Calculated properties

Q: What does r²SCAN-D4//ωB97X-D3(BJ) give for the reaction of Nb(OH)₃Cl₂ with H₂O to form Nb(OH)₄Cl and HCl in the gas phase (remark: the same calculation in ωB97M-V missed its lab check on transition metals' reaction enthalpies)?
A: The reaction enthalpy at 298 K is 12.9 kJ/mol.

Task: estimate the harmonic transition-state theory on RPBE//rev-vdW-DF2 result for the splitting of adsorbed HCN into adsorbed CH and one nitrogen adatom on Si-terminated TaSi$_{2}$(10-12) with silicon predeposited at an areal density of 7.9 atoms/nm² (slab cell with a surface area of 1.53 nm²).
Answer: log10 of the forward rate constant in s⁻¹ (200 °C) 0.7, log10 of the forward rate constant in s⁻¹ (300 °C) 2.9, log10 of the forward rate constant in s⁻¹ (400 °C) 4.4 and log10 of the reaction probability per collision from the gas (300 °C) -8.2

Q: What does r2SCAN meta-GGA give for a scandium–nitrogen defect pair (ScHf–NO) in HfZrO$_{4}$ in No. 7 (polar orthorhombic phase, Hf and Zr in alternate (001) planes, charge +2, at a 3-fold site of O, C1 symmetry, local vibrational mode: the only one) (remark: its lab check passed, but had no case like this)?
A: The isotope shift of the harmonic wavenumber (¹⁵N in place of ¹⁴N at the defect's N) is -20.0 cm-1.

Q: What does HSE06 hybrid DFT give for rhenium replacing aluminum (ReAl) in Al$_{7}$BN$_{8}$ in No. 8 (chemically ordered alloy, 4b site, 4 N neighbors, mean bond length 1.90 Å)?
A: The distance from the Re atom to its nearest neighbour, N (charge +1) is 1.94 Å, the displacement of the Re atom from the lattice site (charge +1) is 0.21 Å, the distance from the Re atom to its nearest neighbour, N (charge 0) is 1.94 Å, the displacement of the Re atom from the lattice site (charge 0) is 0.34 Å, the distance from the Re atom to its nearest neighbour, N (charge -1) is 2.06 Å and the displacement of the Re atom from the lattice site (charge -1) is 0.32 Å.

Q: What does HSE06 ΔSCF on r²SCAN geometries give for lithium replacing magnesium (LiMg) in MgO (charge -1, atom: O with 5 Mg at 2.04 to 2.07 Å and 1 Li at 2.16 Å, 2.2 Å from the defect) (remark: such values missed their lab check)?
A: The core-level O 1s binding-energy shift (relative to the perfect crystal) is -0.75 eV.

Task: estimate the optB88-vdW//rev-vdW-DF2 result for CH$_{3}$(ads) on (Al,Rh)-terminated RhAl(110) with preadsorbed Al (15.8 nm⁻²) (slab cell with a surface area of 1.01 nm²) (remark: the same calculation in rev-vdW-DF2 missed its lab check on clean surfaces; the surface itself rearranges).
Answer: adsorption energy (negative if bound) -2.45 eV and change in adsorption energy from the clean surface (positive if weaker) -0.62 eV

Q: What does HSE06 on r²SCAN geometries give for an O atom (bonded to 2 In and 2 Zn; 2.98 Å from the defect) at interstitial H (charge -1; as H on metal; nearest metals In at 1.9 Å, Zn at 2.0 Å, In at 2.2 Å, In at 3.2 Å and In at 3.2 Å) in amorphous oxide of In and Zn in the atomic ratio 1:2 (remark: such values missed their lab check; a learned potential made the glass; usually not the lowest form at this charge)?
A: The quadrupole coupling C_Q of ¹⁷O is 2.14 MHz.

Task: estimate the r²SCAN-D4/SMD//B3LYP-D4 result for hydrolytic Si–N scission by the acid H$_{3}$O⁺(aq) in a Si(NH$_{2}$)$_{2}$(OH)-NHSiH$_{3}$ cluster representing silicon nitride (6 extra explicit H2O, [etchant] = 1 M, associative pathway) (remark: this method missed its lab check).
Answer: Gibbs energy of the fourth intermediate relative to the separated reactants (adduct, 25 °C) -36.9 kJ/mol, Gibbs energy of the fifth transition state relative to the separated reactants (H transfer, 25 °C) -24.1 kJ/mol, Gibbs energy of the fifth intermediate relative to the separated reactants (adduct, 25 °C) -32.8 kJ/mol, Gibbs energy of the sixth transition state relative to the separated reactants (Si-N breaks, 25 °C) -17.5 kJ/mol and Gibbs energy of the product complex relative to the separated reactants (25 °C) -111.9 kJ/mol

Task: estimate the r2SCAN meta-GGA result for an O atom (bonded to 1 In and 3 Zn; 3.26 Å from the defect) at an O vacancy holding one H (charge +1; as H on metal; the missing O was bonded to 4 Zn; nearest metals Zn at 1.9 Å, Zn at 2.0 Å, Zn at 2.0 Å, Zn at 3.0 Å and Zn at 3.5 Å) in amorphous oxide of In and Zn in the atomic ratio 1:3 (remark: not checked against measurements; a learned potential made the glass; without the cell's charged background, about 0.2 eV higher per unit of positive charge; with the core hole its sign may differ).
Answer: initial-state O 1s binding-energy shift (relative to its element's mean in the defect-free film) 0.02 eV and initial-state O 1s binding-energy shift (relative to the same atom without the defect) 0.15 eV

Q: What does HSE06 on r²SCAN geometries give for MgZnO2 (Pmc21) with Ce on 6.25% of the Mg sites (1.3×10²¹ cm⁻³) (ordered alloy, periodic array of neutral dopants, at the undoped r2SCAN lattice, no spin-orbit coupling) (remark: not checked against measurements; unreliable, as the coarse k-mesh may polarize the carriers falsely)?
A: The spin splitting of the valence band edge (minority minus majority) is -0.001 eV and the spin splitting of the conduction band edge (minority minus majority) is 0.021 eV.

Task: estimate the r²SCAN+rVV10 result for the etch step (*O)3Si(OCH3) + HF(g) → (*O)3SiF + CH3OH(g) (HF replacing OCH3) on OCH$_{3}$-terminated α-cristobalite SiO$_{2}$(101) at 4.9 OCH$_{3}$ nm⁻² (A$_{cell}$ = 1.63 nm²) (remark: not checked against measurements).
Answer: adsorption energy before reaction (negative if bound) -0.56 eV, reaction energy (from the separated reactants to the separated products) -0.29 eV, reaction energy (from the separated reactants to the adsorbed products, before desorption) -0.72 eV and desorption energy of the gaseous product 0.43 eV

Q: What does r²SCAN+rVV10 give for the reaction O-Si(SiCl3)Cl2* + H2O → O-Si(SiCl3)Cl(OH)* + HCl (co-reactant's ligand exchange; following O-H* + Si2Cl6 → O-Si(SiCl3)Cl2* + HCl; the grafted Si is bonded to one O and two OH of the surface; SiCl3 = trichlorosilyl) on hydroxylated α-Al2O3(0001), with 15.3 bridging OH per nm² (1.37 nm² cell) (remark: the saddle may be that of another motion)?
A: The zero-point correction to the activation barrier (from the adsorbed state) is 0.00 eV and the zero-point correction to the transition-state energy (relative to the separated reactants) is 0.08 eV.

Task: estimate the r2SCAN meta-GGA result for a Ga atom (bonded to 4 O; 3.59 Å from the defect) at interstitial H (charge -1; as H on metal; nearest metals Zn at 1.7 Å, Zn at 1.7 Å, Ga at 2.9 Å, Zn at 3.1 Å and Ga at 3.4 Å) in amorphous In-Ga-Zn oxide (In:Ga:Zn = 1:3:6) (remark: such values missed their lab check; a learned potential made the glass; usually not the lowest form at this charge).
Answer: quadrupole coupling C_Q of ⁷¹Ga 13.7 MHz and field-gradient asymmetry η 0.53

Task: estimate the HSE06 on r²SCAN geometries result for SiC (polytype 4H, P63mc) with 7.6×10²⁰ cm⁻³ of Pb impurities at 1.56% occupancy of the Si sublattice (neutral dopants periodically arranged on hexagonal sites (4 C neighbors, symmetry 3m), undoped lattice constants from r2SCAN, SOC omitted) (remark: not checked against measurements; another form is close in energy, and other methods may prefer it).
Answer: number of free carriers per dopant in the host's bands 0.00 and calculated gap between the doped cell's filled and empty bands (at the sampled k-points) 3.090 eV

Q: What does r²SCAN+rVV10 give for HfO$_{2}$, tetragonal, S.G. P42/nmc, cation sites 6.25% Y and 6.25% V (stress-free, Hf$_{28}$Y$_{2}$V$_{2}$O$_{64}$ SQS supercell, one configuration) (remark: not checked against measurements; the tetragonal cell is distorted, and is tetragonal only on average)?
A: The shortest edge of the pseudocubic cell is 5.059 Å, the middle edge of the pseudocubic cell is 5.077 Å and the longest edge of the pseudocubic cell is 5.197 Å.

Q: What does RPBE//rev-vdW-DF2 give for the reaction Ti(CH3)2Cp2* → Ti(cyclo[CCHCHCHCH])(CH3)2(Cp)* + H* on Si-terminated C54-TiSi2(111) precovered with 8.8 Si per nm² (slab cell with a surface area of 1.82 nm²) (remark: the search may have missed a lower arrangement of the layer; the clean surface was searched harder than the layer)?
A: The energy of the transition state less that on the clean surface, both relative to the gas is -0.45 eV.

Q: What does r²SCAN+rVV10 give for the reaction Sn-O + NH3 → Sn-NH2 + H-O of one molecule with one Sn-O bond in amorphous-phase SnO$_{2}$ (one representative bond, d(Sn–O) = 2.06 Å, forming ∠Sn–O–Sn = 119° and 131°, attacked Sn bound to 5 O, leaving O to 3 Sn) (remark: not checked against measurements; a learned potential made the glass; other bonds change too; the search is unsure in glasses with a metal)?
A: The energy of the molecule beside the bond before it reacts (relative to the free gas and the empty glass) is 1.91 eV.

Task: estimate the RPBE//rev-vdW-DF2 result for the reaction CH3CH(CH3)OH* → CH3C(CH3)OH* + H* on Ir(111) precovered with 1.9 (MeCp) per nm² (1.61 nm² cell) (remark: the reactant is unbound in this method, so this means little).
Answer: activation barrier from the adsorbed reactant 1.17 eV

Q: What does PBEsol on r²SCAN geometries give for germanium diffusion via vacancies in MoC in No. 187 (occupying the C lattice site, associated with a missing C atom) (remark: not checked against measurements)?
A: The solute-vacancy binding energy (positive if they attract) is 0.21 eV.

Q: What does r2SCAN meta-GGA give for a phosphorus–phosphorus defect pair (PTe–PTe) in CdTe (charge +2, C1 symmetry, atom: one of the defect's two P, with 1 P and 3 Cd as neighbours)?
A: The single-atom (Einstein) wavenumber (stiffest axis, with all other atoms held) is 317 cm-1, the single-atom (Einstein) wavenumber (middle axis, with all other atoms held) is 296 cm-1 and the single-atom (Einstein) wavenumber (softest axis, with all other atoms held) is 258 cm-1.

Task: estimate the r²SCAN+rVV10 result for a shorted capacitor of polar (Pca21) Hf0.5Zr0.5O2 (001) between O-ended IrO2(100) electrodes (8 cation planes thick, ordered alloy, rutile IrO2 strained to fit the film, abrupt single-domain model, polarization counted from cubic fluorite, with 1/2 O removed and 1/2 F added for each outermost cation at its top interface, polarized toward the top interface) (remark: the same calculation in HSE06 missed its lab check; an electrode reconstructed; the film became distorted at an interface).
Answer: electron barrier (interface that the polarization points away from) 3.68 eV, electron barrier (interface that the polarization points toward) 1.92 eV, hole barrier (interface that the polarization points away from) 0.92 eV and hole barrier (interface that the polarization points toward) 2.69 eV

Q: What does r2SCAN meta-GGA give for oxygen vacancy with incorporated fluorine near the interface between amorphous HfO$_{2}$ and the amorphous Al$_{2}$O$_{3}$ beneath it (z = 5.0 Å into amorphous Al$_{2}$O$_{3}$, with z = 0 at interface 1) (remark: one site in one model; includes a wider rearrangement of the stack; a lower state of another sort isn't counted; an unsure charge correction; a lower structure may be missing; not checked against measurements)?
A: The binding energy (positive if bound) relative to a free F atom (Fermi level at the VBM of amorphous HfO2) is 4.13 eV and the binding energy (positive if bound) relative to a free F atom (Fermi level at mid-gap of amorphous HfO2) is 6.35 eV.

Q: What does HSE06 + one-dimensional multiphonon theory give for Sn on Si's site next to interstitial N in diamond cubic Si in Fd-3m (net spin 1 μB at charge 0 and 0 μB at charge -1, in a metastable form at charge 0) (remark: such values missed their lab check badly, and real capture can be far faster)?
A: The direct multiphonon capture cross-section at 300 K (electron capture at charge 0) is 2.8e-14 cm², the direct multiphonon capture cross-section at 150 K (electron capture at charge 0) is 4e-14 cm², the direct multiphonon capture cross-section at 450 K (electron capture at charge 0) is 2.1e-14 cm², the direct multiphonon capture coefficient at 300 K (electron capture at charge 0) is 5.7e-07 cm³/s and the activation energy of the capture cross-section near 300 K (electron capture at charge 0) is -0.02 eV.

Q: What does r²SCAN+rVV10 give for EtOH adsorbed on bare zinc-blende ZnS(110) (coverage 0.82 × 10¹⁴ cm⁻², molecular state)?
A: The net Bader charge on the adsorbate is 0.03 e and the vacuum level shift on adsorption is -0.60 eV.